Computed values

formula	space group	system	functional	remark	work function [eV]
TiSnS3Se	Pm, monoclinic	sheet, 2 ML	r²SCAN+rVV10	doubtful	6.27
palladium monosilicide	Pmmn, orthorhombic	(001) surface, 15.0 Å thin film	vdW-DF	-	4.06
B20 RuGe	P213	(001) surface, 12.0 Å film	WC	-	4.65
β-PtAl	-	(110) surface, 10.9 Å thin film	WC	-	4.95